First-principles data

compound  space group  system  theory  remark  result
Ir₂BC₃  Fmm2  -  r²SCAN  doubtful: the cell isn't fully relaxed  lowest optical-branch frequency at the BZ center (negative for an imaginary mode) -126.9 cm^-1
TaV₂Rh₃Ni₆ intermetallic  C2/m  +3% biaxial strain in the (100) plane  r²SCAN  -  maximum first-shell Ta–neighbour separation r_max 2.677 Å; ε_⊥ (normal to the (100) plane) -2.102 %
LaGa2Si2  P-3m1  on the lattice of LaAl2Si2  r²SCAN  -  calculated band gap 0.00 eV
SrZnYTaO₆  F4̄3m  -  SCAN+rVV10  -  directional harmonic mean hole mass ⟨1/m_h*⟩⁻¹ 0.688 mₑ
K₂PdF₃Cl  Amm2  -  WC  without LO-TO splitting  highest-frequency Γ mode without LO–TO splitting 523 cm^-1
nickel lead bromide NiPbBr₆  R3̄  -  r²SCAN  -  G_VRH 10.66 GPa; isotropic Young's modulus in the Voigt–Reuss–Hill (VRH) scheme 28.22 GPa; stiffness matrix element C11 39.32 GPa; stiffness matrix element C12 15.78 GPa; stiffness matrix element C13 21.51 GPa; stiffness matrix element C33 47.23 GPa
C7H7ClO4  P-1  at 2 GPa  OFR2  -  directional harmonic mean hole mass ⟨1/m_h*⟩⁻¹ 3.294 mₑ
AuBiOS  Cmme  -  BLYP  -  N(E) within ~0.2 eV of E_F 0.035 states/eV per atom